Simulation summary

When PdNiGeSi (space group Pmc21) (biaxially strained by +2% in the (001) plane) is calculated with DFT (PBE), the unit-cell parameter a is 3.517 Å, the unit-cell edge length b is 6.186 Å, the lattice parameter c is 5.391 Å, the density is 7.528 g/cm³, the average nearest-neighbor distance ⟨d_NN⟩ is 2.384 Å and the shortest Ni–X distance (X in the first shell) is 2.367 Å.
When In2SeS (space group P-6m2) (+1.6% biaxial strain in the (0001) plane) is calculated with PBE+D3(BJ), the ΔE vs. the undeformed cell is 3.004 meV atom⁻¹ and the mean in-plane stress σ_∥ (positive = tensile) is 1.244 GPa.
We ran WC on protoenstatite (magnesium metasilicate) (remark: doubtful: it includes the strain energy of another functional's geometry) and found that its E_form is -2.8 eV/atom. Experiment gives it a formation enthalpy of -1544 kJ/mol (Pbcn, 298 K).
When MgCd2S3 (space group P63mc) (biaxially strained by -1% in the (10-10) plane) is calculated with HSE06@PBE, the calculated VBM–CBM gap is 2.6 eV.